* Si, migration of the S$_\text{Si}$–v$_\text{Si}$ pair, +1 charge state, unpaired electrons: 1: hybrid DFT (HSE06) (remark: The lowest form's or the saddle's largest moves, in the smaller cell and then in HSE06, add up to over 0.8 Å, so HSE06's value is less sure) migration barrier for 3D diffusion 2.16 eV, energy of the highest saddle point for an impurity jump 2.02 eV
* SrBi$_2$B$_4$O$_{10}$(01-1) slab (No. 2), terminated by O over O and Bi, from the bulk band edges: DFT (r2SCAN) ionization potential (IP) 6.6 eV
* zinc-blende Ge$_{0.5}$Si$_{0.5}$ (No. 216), potassium-on-germanium substitution: r2SCAN with HSE06 band edges number of unpaired spins in charge state +1 0.00, number of unpaired spins in charge state 0 1, number of unpaired spins in charge state -1 0.00, number of unpaired spins in charge state -2 1
* Hf$_3$BN$_2$(010) slab (No. 71), terminated by Hf$_3$BN$_2$ over Hf$_3$BN$_2$: DFT (r2SCAN) surface energy per unit area 1.7 J m-2
* rutile TiO$_2$ (No. 136), missing titanium atom complexed with a fluorine-on-oxygen substitution: DFT (r2SCAN) (remark: sensitive to the host's soft mode; F_O–v_Ti can rearrange into a lower defect) E$_b$ (F$_\text{O}^{•}$ + v$_\text{Ti}$′′′′ → (F$_\text{O}$-v$_\text{Ti}$)′′′, energy released on pairing) 0.31 eV
* A15 Mo3Pt (Pm-3n), (110) surface, ending in half a plane of Pt over Mo: DFT (r2SCAN) work function φ 4.5 eV
* MnInGaF$_6$(2-1-14) slab (No. 149), terminated by F over MnInGaF$_4$, from the bulk band edges: r2SCAN+U ionization potential (IP) 6.4 eV
* GaAlO3 (R32), (0001) surface, ending in Ga over 3 O, from the bulk band edges: DFT (r2SCAN) ionization potential (IP) 7.0 eV
* Ga$_2$(SO$_4$)(TeO$_3$)(OH)$_2$ (No. 11): r2SCAN+rVV10 E_above_hull 0.0 meV per atom, atomisation energy per atom 4.38 eV atom⁻¹, ρ 4.39 g/cm^3, DFT+SOC formation energy -1.575 eV atom⁻¹
* ordered Mg$_{0.25}$Zn$_{0.75}$S (No. 215), zinc self-interstitial, optimal growth conditions for forming the defect: r2SCAN with HSE06 band edges (remark: further charges may be stable) formation energy with the Fermi level at midgap 1.73 eV
* Mg(Ti$_{0.25}$Cr$_{0.75}$)$_2$O$_4$ (No. 12), random substitutional alloy: hybrid DFT (HSE06) theoretical energy gap 2.4 eV
* CaCr0.5Al1.5O4 (Pnma), random alloy: r2SCAN+U average volume per atom 10 Å3/atom